With PBEsol on rescaled r²SCAN geometries, we obtain for a free-standing (100) nanofilm (thickness 1.71 nm) of cubic Rh (rhodium) [Fm-3m, no. 225] (d = 9 ML, current parallel to [011], T = 300 K) (remark: not checked against measurements) a ballistic conductance per unit width at E − E<sub>F</sub> = -0.2 eV of 39.8 G₀/nm, a ballistic conductance per unit width at E − E<sub>F</sub> = -0.1 eV of 37.9 G₀/nm, a ballistic conductance per unit width at E − E<sub>F</sub> = +0.1 eV of 41.6 G₀/nm and a ballistic conductance per unit width at E − E<sub>F</sub> = +0.2 eV of 40.9 G₀/nm.

Calculations on a free-standing 1.1 nm thick (100) film of CoSi [P213] (20 atomic layers, both faces Co/Si-terminated and cut 0.87 Å above the next Co/Si layer, with 5.2 O atoms/nm² adsorbed in an ordered layer on the top face, 300 K, current along the more conductive in-plane <100> axis) with r2SCAN (remark: not checked against measurements; magnetic here, unlike the bulk, perhaps spuriously) yield a ballistic conductance per unit width at E − E<sub>F</sub> = -0.2 eV of 3.13 G₀/nm, a ballistic conductance per unit width at E − E<sub>F</sub> = -0.1 eV of 3.21 G₀/nm, a ballistic conductance per unit width at E − E<sub>F</sub> = +0.1 eV of 2.83 G₀/nm and a ballistic conductance per unit width at E − E<sub>F</sub> = +0.2 eV of 2.21 G₀/nm.

Calculations on a free-standing 2.9 nm thick (100) film of CuAl2 [I4/mcm] (29 atomic layers, both faces Al-terminated and cut 1.09 Å above the next Al layer, 300 K, current along [010]) with RPBE on rescaled r²SCAN geometries (remark: not checked against measurements) yield a ballistic electrical conductance per unit transverse length of 28.0 G₀/nm, a specific ballistic conductance G<sub>b</sub>/A of 0.733 ×10¹⁵ S/m², a ballistic conductance per unit area normalised by its bulk value of 0.777 and a (σ/τ)/(σ/τ)_bulk at equal constant τ of 0.642.

With PBEsol on rescaled r²SCAN geometries, we obtain for a free-standing (110) nanofilm (thickness 1.12 nm) of cubic Mo (molybdenum) [Im-3m, no. 229] (5 atomic planes, ordered array of 7.1 Cl adatoms per nm² on the upper surface, at 300 K, current flow in the [001] direction) (remark: not checked against measurements; the adsorbed atoms are so close that they probably repel and overlap) a ballistic electrical conductance per unit transverse length of 13.4 G₀/nm, a specific ballistic conductance G<sub>b</sub>/A of 0.937 ×10¹⁵ S/m², a ballistic conductance per unit area normalised by its bulk value of 0.714, a (σ/τ)/(σ/τ)_bulk at equal constant τ of 0.518 and a G<sub>bal</sub>/G<sub>bal</sub>,clean along the same crystal direction of 0.653.